Computed values

Crystal	Space group	Case	Method	Remark	Result
O vacancy in a stack of orthorhombic Hf0.5Zr0.5O2 between W(001) electrodes with 6.0 more O per nm²	-	1.4 Å from the electrode's outer plane at interface 2, at a site bonded to 1 Hf + 2 W, 7.5×10¹³ per cm²	DFT-r2SCAN	one site in one model; the defect moves or rebonds away from this site; includes another atom's leaving its site	ΔN_Bader of the electrode due to the defect (positive for electrons gained) 0.85; nearest W-W distance spanning the vacancy 3.03 Å
ytterbium-doped tetragonal ZrO₂ (space group P42/nmc) with Yb on 18.8% of its cation sites and compensating vacancies on 4.69% of its O sites	-	stress-free, one quasi-random Zr26Yb6O61 cell	r²SCAN+rVV10	nearer to cubic than to tetragonal	effective CN of Yb 7.7; average bond length of Yb 2.298 Å; effective CN of Zr 6.8; average bond length of Zr 2.156 Å; effective CN of O 3.6; average bond length of O 2.178 Å
bare Ru(0001)	-	reaction Ru(EtCp)(dmpd) → C14H19Ru* + H* (by C-H scission; Ru(EtCp)(dmpd) = (2,4-dimethylpentadienyl)(ethylcyclopentadienyl)ruthenium), 1.01 nm² cell	optB88-vdW//r²SCAN+rVV10	r2SCAN+rVV10 missed its lab check on barriers; a lower path may exist	ETS relative to the separated reactants -1.05 eV
MoF₄* → MoF₃* + F* on the Mo/N-terminated β-Mo₂N(001) surface	-	-	harmonic transition-state theory on optB88-vdW//rev-vdW-DF2	the same calculation in rev-vdW-DF2 missed its lab check on barriers	lg(k_fwd/s⁻¹) at 200 °C 4.2; lg(k_fwd/s⁻¹) at 300 °C 5.8; lg(k_fwd/s⁻¹) at 400 °C 6.9; log10 of the reverse rate constant in s⁻¹ at 300 °C, per site at unit coverages 7.9
the aqueous cleavage of the Si-O bond of Si(OSiH3)(OH)2-OH (a cluster model of SiO2) by HF with H3O⁺	-	3 further explicit waters, etchant at 1 mol/L, its parts already together, associative path	ωB97M-V/SMD//B3LYP-D4	this method missed its lab check	Gibbs energy change ΔG for forming the prereaction complex from the separated reactants at 25 °C 30.2 kJ/mol; ΔG‡(TS1) relative to separated reactants (Si–F formation + 3 H transfers, 25 °C) 63.8 kJ/mol; ΔG(INT) vs. separated reactants (adduct, 25 °C) 15.5 kJ/mol; Gibbs free energy of TS2 (Si–O bond cleavage) relative to the separated reactants at 25 °C 23.1 kJ/mol; ΔG(separated reactants → product complex) at 25 °C -8.0 kJ/mol
the gas-phase ligand exchange HfI4 + Al(CH3)3 → Hf(CH3)I3 + Al(CH3)2I	-	-	ωB97X-D3(BJ)	-	change in entropy from reactants to products at 298 K and 1 bar 28.4 J/(mol K); vibrational zero-point term in ΔrH -0.6 kJ/mol
bixbyite In2O3	Ia-3	Ba on In's site, on the 8a site with 6 O neighbours at a mean 2.18 Å	DFT-r2SCAN	-	nearest-neighbor Ba-O distance (charge state 0) 2.50 Å; off-centre displacement of the Ba atom at charge 0 0.42 Å; nearest-neighbor Ba-O distance (charge state -1) 2.51 Å; off-centre displacement of the Ba atom at charge -1 0.51 Å
antipolar orthorhombic Pbca ZrO₂ with cation fractions of 3.12% gallium and 3.12% tantalum	-	stress-free, one quasi-random Zr30GaTaO64 cell	DFT-PBEsol	not checked against measurements	pseudocubic short-axis length 5.012 Å; intermediate-length cell edge in the pseudocubic setting 5.061 Å; max(apc, bpc, cpc) 5.233 Å